First-principles data

PET-MAD-S 1.6+D3(BJ) (machine-learned potential) predicts that YSc3In2N6 (space group Pmm2) has a B_0 of 190 GPa.

LDA gives ZnSiN2 (space group R3m) a B_0 of 199 GPa.